Simulation summary

[HSE06] BaSiTeO₆ (#149): magnetic moment = 0.00 μB/atom
[r2SCANh] LuAg16Ga7Al8S32 (I-4): magnetic moment = 0.00 μB/atom
[optB88-vdW] 1T-platinum disulphide: magnetic moment = 0.00 μB/atom
[r2SCAN+rVV10] TlLaHfO4 (P4/nmm): magnetic moment = 0.00 μB/atom
[r2SCAN+U] Ca12Fe8Zr7TiSi4O48 (P-1): magnetic moment = 0.00 μB/atom
[r2SCAN+U] orthorhombic holmium ferrite (remark: 4f moments left out): magnetic moment = 0.00 μB/atom [experimental value: saturation moment per atom 0.0082 μB (orthoferrite, in a saturating field, weak ferromagnetic moment of canted antiferromagnet)]
[r2SCAN] TaYSi₂ (#166): magnetic moment = 0.00 μB/atom
[r2SCAN] Ga₂Zn₂Sm (#139) (remark: 4f moments left out): magnetic moment = 0.00 μB/atom
[r2SCAN] Co₃Si (#194): magnetic moment = 0.99 μB/atom
[r2SCAN] Cd₁₄MgSc (#123): magnetic moment = 0.00 μB/atom
[HSE06] Cu4GeS4 (P21/c): magnetic moment = 0.00 μB/atom
[r2SCAN] NiTaO4 (P2/c) (remark: the magnetic order is undecided): magnetic moment = 0.17 μB/atom